Calculated properties

Formula, Symmetry, Functional, Remark, Result
BaSn2S2(01-11) surface, P-3m1, r2SCAN+rVV10, perhaps lowered by a distortion, surface energy 0.51 J/m²
SrMn2Co2Ge3, P4mm, r2SCAN meta-GGA, -, formation energy -0.22 eV per atom
SrZrNSF, Pmmn, the RPA on formation and cohesion (on r2SCAN's orbitals), -, cohesive energy by the RPA 5.79 eV per atom
NaZnAs, P4/nmm, r2SCAN meta-GGA, -, formation energy -0.54 eV per atom
Ca2ScS3, P-3m1, r2SCAN meta-GGA, -, volume 20.9 Å³ per atom
TiV2O4, P-3m1, r2SCAN+U, -, "gain of the lowest order found, collinear or not, over the try's own 0.5 meV per magnetic atom; gain of a non-collinear order with the crystal held 21.0 meV per magnetic atom; angle between the nearest spins that lie on no one line 120 °; gain of a non-collinear order over the lowest collinear one 0.5 meV per magnetic atom; gain of a non-coplanar order over the lowest flat or collinear one 0.0 meV per magnetic atom; lead of the lowest order, collinear or not, over parallel spins 204 meV per magnetic atom"
NaRaP, P-62m, r2SCAN meta-GGA, -, net magnetic moment 0.00 μB per atom
VMoF8, C2/m, HSE06+D3, -, net magnetic moment 0.00 μB per atom
Sr2BiFeO6, C2/m, G0W0@r2SCAN, -, least direct gap within one spin by G0W0 from r2SCAN 1.28 eV; splitting of the conduction edge between the spins by G0W0 from r2SCAN 0.00 eV; band gap by G0W0 from r2SCAN 1.28 eV; splitting of the valence edge between the spins by G0W0 from r2SCAN 0.00 eV
CrSn2O6, P-31m, r2SCAN+U+rVV10, -, formation energy -1.79 eV per atom
Mg5TiO6, P-3m1, r2SCAN meta-GGA, -, formation energy -2.89 eV per atom
SrS3O9, C2, HSE06 hybrid DFT, -, formation energy -1.67 eV per atom